{"compound": "AlCrO₂(OH)₂", "space_group": "Pm, monoclinic", "method": "r2SCAN+U", "ΔHf [eV/atom]": -2.23}
{"compound": "Ca₃SnTe₄", "space_group": "P4/mmm, tetragonal", "method": "r2SCAN+rVV10", "ΔHf [eV/atom]": -1.50}
{"compound": "As₂TeO₈", "space_group": "P2₁/c, monoclinic", "method": "HSE06", "ΔHf [eV/atom]": -0.94}
{"compound": "H₁₂B₃P₂N", "space_group": "Amm2, orthorhombic", "method": "r2SCAN+rVV10", "ΔHf [eV/atom]": -0.24}
{"compound": "Hg₄Sn₂₃", "space_group": "I4̄3m, cubic", "method": "r2SCAN+rVV10", "ΔHf [eV/atom]": 0.04}
{"compound": "ZnNi₃F₈", "space_group": "R3̄, rhombohedral", "method": "r2SCAN+U", "ΔHf [eV/atom]": -2.34}
{"compound": "Se8S", "space_group": "P1", "method": "r²SCAN", "ΔHf [eV/atom]": 0.01}
{"compound": "CdGeP₂", "space_group": "Pna2₁, orthorhombic", "method": "r²SCAN", "ΔHf [eV/atom]": -0.17, "experiment": "CdGeP2 (I-42d): formation enthalpy = -97.2 kJ/mol"}